Calculated properties

ZnO (P63mc) with P on 6.25% of the Zn sites (2.6×10²¹ cm⁻³), periodic array of neutral dopants, at the undoped r2SCAN lattice, site symmetry m, no spin-orbit coupling / r2SCAN meta-GGA (remark: the same calculation in HSE06 missed its lab check; the Fermi level is uncertain) / E_F relative to the VB edge 3.077 eV / optical band gap widening 2.074 eV
MgZnO₂ (Pmc21) with F replacing 3.12% of the O atoms, i.e. 1.3×10²¹ F atoms per cm³, ordered alloy, periodic array of neutral dopants, site beside 2 Mg and 2 Zn, at the undoped r2SCAN lattice, site symmetry m, no spin-orbit coupling / LAK on r²SCAN geometries (remark: the same calculation in HSE06 missed its lab check; another form is close in energy, and other methods may prefer it) / E_F relative to the VB edge 3.822 eV / optical band gap widening 0.980 eV / conduction-electron optical mass m_opt 0.517 m₀ / unscreened plasma energy ħω_p 1.88 eV
CdSe:Br (wurtzite, P63mc) with Br_Se on 6.25% of the Se sublattice, 1.1×10²¹ cm⁻³, non-SOC calculation, ordered array of charge-neutral dopants, undoped r2SCAN+rVV10 cell parameters / r2SCAN meta-GGA (remark: the same calculation in HSE06 missed its lab check) / E_F relative to the VB edge 2.512 eV / optical band gap widening 1.450 eV / conduction-electron optical mass m_opt 0.476 m₀ / unscreened plasma energy ħω_p 1.78 eV
Ce-doped InGaZnO₄ (R3m, 11.1% of In sites substituted, 1.4×10²¹ cm⁻³), periodically doped crystal, Ga and Zn segregated by layer, neutral dopants, cell held at the pristine r2SCAN size and shape, no spin-orbit interaction / r2SCAN meta-GGA (remark: the same calculation in HSE06 missed its lab check; dopant states pin the Fermi level, so the carrier count is an estimate) / E_F relative to the VB edge 2.623 eV / optical band gap widening 0.881 eV / conduction-electron optical mass m_opt 0.362 m₀ / unscreened plasma energy ħω_p 1.33 eV
Sb-doped cubic SrTiO₃ (Pm-3m) with 3.7% of the Ti sites substituted (6.2×10²⁰ cm⁻³), periodic dopants in charge state q = 0, undoped lattice parameters from r2SCAN, w/o SOC / r2SCAN meta-GGA (remark: the same calculation in HSE06 missed its lab check; forms that distort the whole host were lower) / E_F relative to the VB edge 2.496 eV / conduction-electron optical mass m_opt 0.729 m₀ / unscreened plasma energy ħω_p 1.08 eV
R3m phase of InGaZnO₄ with antimony impurities occupying 4% of the zinc lattice sites (4.9×10²⁰ per cm³), crystalline, separate Ga and Zn layers, periodic dopants (q = 0, site sym. m), undoped r2SCAN cell, w/o SOC / TASK on r²SCAN geometries (remark: the same calculation in HSE06 missed its lab check) / E_F relative to the VB edge 3.450 eV / optical band gap widening 0.788 eV / conduction-electron optical mass m_opt 0.402 m₀ / unscreened plasma energy ħω_p 1.30 eV
c-SrTiO₃:F (Pm-3m) with F_O on 2.08% of O sites, 1.0×10²¹ cm⁻³, periodic dopants in charge state q = 0, undoped lattice parameters from r2SCAN, w/o SOC / HSE06 on r²SCAN geometries (remark: this method missed its lab check; forms that distort the whole host were lower) / E_F relative to the VB edge 3.589 eV / conduction-electron optical mass m_opt 0.696 m₀ / unscreened plasma energy ħω_p 1.44 eV
GaN (P63mc) with Hf on 2.78% of the Ga sites (1.2×10²¹ cm⁻³), periodic array of neutral dopants, at the undoped r2SCAN lattice, no spin-orbit coupling / TASK on r²SCAN geometries (remark: the same calculation in HSE06 missed its lab check) / E_F relative to the VB edge 4.323 eV / optical band gap widening 1.528 eV / conduction-electron optical mass m_opt 0.451 m₀ / unscreened plasma energy ħω_p 1.93 eV